Calculated properties

## methylated amorphous SiO$_{2}$ as a model for SiOCH, with 2.8 Si–CH$_{3}$ nm⁻² and 1.4 OH nm⁻², reaction O-H* + RuCpEt(CO)2 → O-Ru(C5H5)(CO)2* + C2H6 (RuCpEt(CO)2 = dicarbonyl(cyclopentadienyl)(ethyl)ruthenium) at a full inhibitor layer of bis(dimethylamino)dimethylsilane (bound by SiMe2(NMe2)2 + H* → SiC4H12N* + C2H7N; 0.7 per nm²), cell footprint 1.45 nm², gas pressure set to 10 Pa
transition-state theory on rev-vdW-DF2//r2SCAN+rVV10 results
remark: not checked against measurements; an unconfirmed saddle; one patch of a glass that a learned potential made; the separated products may be too high; the slab may have a lower form; with estimated vibrations
log10 of the net rate per site in s⁻¹ at 150 °C, for this reaction in the absence of competing ones: -20.8
log10 of the net rate per site in s⁻¹ at 250 °C, for this reaction in the absence of competing ones: -17.1
log10 of the net rate per site in s⁻¹ at 350 °C, for this reaction in the absence of competing ones: -14.5